{"formula": "indium substituting for hafnium near the interface of amorphous HfO2 on amorphous In3GaZn2O8", "case": "0.7 Å from interface 2 in a-HfO2, coordinated by 8 O", "xc": "TASK", "remark": "one site in one model; one charge is only metastable; the glass itself may hold the carrier; includes a wider rearrangement of the stack; involves a charge at which the stack's own anions bond to each other; the same calculation in HSE06 missed its lab check", "+1/-1 trap level above the valence band edge of amorphous In3GaZn2O8 [eV]": -0.01}
{"formula": "interstitial oxygen near the interface between amorphous Al2O3 and the underlying amorphous In3GaZn2O8", "case": "depth 7.3 Å in a-In3GaZn2O8 from interface 2, q = +2: 1 In, 1 O and 1 Zn neighbours, q = -2: 2 In and 2 Zn neighbours", "xc": "HSE06", "remark": "one site in one model; a metastable level; this method missed its lab check", "+1/0 trap level above the valence band edge of amorphous In3GaZn2O8 [eV]": 1.04, "(+1/0) charge transition level below the CBM of amorphous In3GaZn2O8 [eV]": 1.22, "+1/0 trap level above the valence band edge of amorphous Al2O3 [eV]": 1.50, "(+1/0) charge transition level below the CBM of amorphous Al2O3 [eV]": 3.93}